Computed values

Ti3Cu4 (I4/mmm), +0.5% uniaxial strain parallel to [001]; DFT (r2SCAN); total magnetic moment per atom 0.1 Bohr magnetons per atom
ZnMnSn (P4/nmm), constrained to the MgMnSn lattice; TM; total magnetic moment per atom 1.2 Bohr magnetons per atom
VZr2S6 (P-31m); HSE06+D3(BJ); total magnetic moment per atom 0.1 Bohr magnetons per atom
CrGaS3 (Cmc21); r²SCAN+rVV10; total magnetic moment per atom 0.6 Bohr magnetons per atom